First-principles data

Formula, Symmetry, Case, Functional, Atomic volume [Å³ per atom]
SnGe3, P3m1, +1.2% uniaxial strain along [0001], GGA-PBEsol, 25.9
TiIrSi, No. 62, +1.2% uniaxial strain along [010], SevenNet-0 (machine-learned potential), 14.7